PBEsol gives Hf1 Mo1 O8 W1 [#156] (remark: doubtful: it includes the strain energy of another functional's geometry) an E_mix (ref. HfW₂O₈ and HfMo₂O₈, both P-3m1) of 0.026 meV atom⁻¹.